{"formula": "ordered YSn0.5Ge0.5", "sg": "Amm2", "case": "superlattice, 1/1 stacking", "xc": "HSE06 hybrid DFT", "volume [Å³/atom]": 25.0}
{"formula": "intermetallic Ba2CaMgPb2", "sg": "Pmc2_1", "case": "superlattice, 1/1 stacking", "xc": "PET-OMAD-S (machine-learned potential)", "volume [Å³/atom]": 35.0}